Simulation summary

r²SCAN+rVV10 gives an α-In2Se3-type monolayer of In2SeTe2 (Te-In-Se-In-Te from the bottom) (relaxed from a polar start, fourfold metal below and sixfold above) (remark: not checked against measurements) an In–Se bond length at 4-coordinated In of 2.52 angstrom, an In–Te bond length at 4-coordinated In of 2.83 angstrom, an In–Te bond length at 6-coordinated In of 2.87 angstrom and an In–Se bond length at 6-coordinated In of 2.94 angstrom.